TaNb2C3 [P-3m1], on the lattice of TaNb2N3 by DFT-PBE -> average DOS within approximately ±0.2 eV of the Fermi level 0.328 states/eV per atom
famatinite-type Cu3AsSe4, -1.5% uniaxial strain along [001] by DFT-PBE -> average DOS within approximately ±0.2 eV of the Fermi level 0.345 states/eV per atom